Q: What does HISS give for an O vacancy with added Cl near the interface of amorphous SiO2 on amorphous InGaZnO4 (0.7 Å into the amorphous InGaZnO4 from interface 2) (remark: one site in one model; a lower structure may be missing; not checked against measurements)?
A: The binding energy of Cl relative to a free Cl atom (positive if bound), Fermi level at the VBM of amorphous InGaZnO4 is -0.95 eV, the binding energy with respect to atomic Cl (positive = exothermic binding) at EF = EV + Eg/2 of amorphous InGaZnO4 is 0.83 eV and the Eb(Cl) at EF = EC of a-InGaZnO4 (vs. free Cl atom, Eb > 0 means bound) is 2.61 eV.